First-principles data

Crystal; Space group; Case; Theory; Net spin on the atom (in its Voronoi cell) [electrons]
diamond cubic Si; Fd-3m; interstitial Ti, charge +1, spin 3/2, about Td symmetry, nucleus: Si with 4 Si at 2.33 to 2.42 Å and 1 Ti at 2.47 Å, 2.47 Å from the atom with the most spin, mean of 4 alike; r²SCAN on HSE06 geometries; 0.048